Compound & Symmetry & Case & Theory & Remark & Result & observed \\
\hline
hexagonal potassium sodium manganese oxide K$_{3}$Na$_{3}$MnO$_{4}$ & P6$_{3}$mc & - & r²SCAN & - & calculated gap between filled and empty bands at the mesh's k-points, which can be wider than the band gap (0 if under 0.1 eV) 1.16 eV & - \\
Li2ScTaTe4 & P2/m, No. 10 & - & PBE & - & formation energy -0.79 eV per atom & - \\
monoclinic scandium indium nitride Sc$_{2}$InN$_{3}$ & C2/c & - & SevenNet-0 (machine-learned potential) & - & formation energy -1.24 eV per atom & - \\
orthorhombic osmium diselenide (OsSe$_{2}$) & Pnnm & - & SevenNet-l3i5+D3(BJ) (machine-learned potential) & - & formation energy -0.21 eV per atom & OsSe2 (Pa-3): formation enthalpy -120.1 kJ/mol (298.15 K) \\
orthorhombic PbSi$_{2}$C$_{2}$Sn & Imm2 & - & PBEsol & - & density of states within about 0.2 eV of the Fermi level 0.192 states/eV per atom & - \\
hexagonal platinum monogermanide (PtGe) & P6$_{3}$/mmc & - & WC & - & density of states within about 0.2 eV of the Fermi level 0.439 states/eV per atom; mean Fermi velocity 7.817 10⁵ m/s & - \\
CoC2N2S2 & - & sheet, +6% uniaxial strain in its plane, at right angles to a shortest lattice vector & MACE-MPA-0 (machine-learned potential) & - & lowest optical phonon at the zone centre (negative if imaginary) 151.2 cm⁻¹ & - \\
tetragonal KIn$_{2}$CAs & P4mm & - & r²SCAN & doubtful & density of states within about 0.2 eV of the Fermi level 0.122 states/eV per atom & - \\
trigonal ScGe$_{2}$SbSe$_{5}$ & P3m1 & uniaxially strained by +3% along [1$\bar{1}$00] & rev-vdW-DF2 & - & calculated smallest direct gap 0.639 eV & - \\
orthorhombic yttrium vanadium oxide YVO$_{3}$ & Imma & uniaxially strained by -2% along [010] & PBEsol & - & net magnetic moment 0.40 μB per atom & - \\
trigonal Rh-Ir compound RhIr$_{2}$ & P$\bar{3}$m1 & - & r²SCAN & - & density of states within about 0.2 eV of the Fermi level 0.999 states/eV per atom; mean Fermi velocity 6.260 10⁵ m/s & - \\
zinc blende gallium arsenide & F$\bar{4}$3m & - & HSE06 & - & calculated band gap 1.40 eV & band gap 1.42 eV (300 K, bulk) \\
rhombohedral NaYAsBr & R3m & at p = 2 GPa & r²SCAN & - & calculated band gap 2.34 eV & - \\
trigonal Ga$_{2}$NP & P3m1 & in the Al$_{2}$NP lattice & PBE & - & lowest optical phonon at the zone centre (negative if imaginary) 84.31 cm⁻¹ & - \\
CaSi & Fm-3m & - & PBE & - & density of states within about 0.2 eV of the Fermi level 1.954 states/eV per atom; mean Fermi velocity 3.009 10⁵ m/s; energy relative to the Cmcm structure 757.0 meV/atom & - \\
VNbO4 & Cmmm & -4.5% uniaxial strain along [100], other dimensions held & PBEsol & - & density of states within about 0.2 eV of the Fermi level 0.658 states/eV per atom; spin polarisation near the Fermi level 84.25 %; largest spin moment on one atom 1.471 μB; energy relative to the unstrained cell 40.15 meV/atom; uniaxial stress, positive in tension -26.12 GPa & - \\
trigonal Pb$_{8}$C$_{7}$Ge & P3m1 & - & rev-vdW-DF2 & - & density of states within about 0.4 eV of the Fermi level 0.201 states/eV per atom & - \\
trigonal Sn$_{2}$S$_{3}$Se & P3m1 & -0.75% (0001) biaxial strain & HSE06@PBE & - & calculated smallest direct gap 1.642 eV & - \\
orthorhombic strontium bismuth tantalum oxide Sr$_{2}$BiTaO$_{6}$ & Pmm2 & - & PBEsol & - & calculated smallest direct gap 2.129 eV & - \\
tetragonal indium silver zirconium oxide InAgZr$_{2}$O$_{6}$ & I$\bar{4}$2m & - & r²SCAN & - & density 6.439 g/cm³; mean distance to the nearest neighbour 2.160 Å; lattice constant a 5.605 Å; lattice constant c 8.227 Å; mean distance from the Zr site to its 6 nearest neighbours 2.093 Å & - \\
tetragonal tantalum niobium oxide TaNbO$_{5}$ & I4mm & at p = 4 GPa & PBEsol & - & mean electron effective mass 0.38 electron masses & - \\
SrPbZr2O6 & I-42m & - & PBE & doubtful & mean electron effective mass 0.50 electron masses & - \\
orthorhombic Fe-Co compound FeCo$_{7}$ & Cmm2 & - & MACE-MPA-0 (machine-learned potential) & - & shear modulus (Hill average) 75.36 GPa; Young's modulus (Hill average) 198.6 GPa; Poisson's ratio (Hill average) 0.317; longitudinal speed of sound in a polycrystal 5.654 km/s; transverse speed of sound in a polycrystal 2.924 km/s; elastic Debye temperature 437.8 K & - \\
hexagonal tantalum niobium phosphide Ta$_{2}$NbP$_{3}$ & P$\bar{6}$2c & - & PBEsol & - & lowest optical phonon at the zone centre (negative if imaginary) -68.85 cm⁻¹ & - \\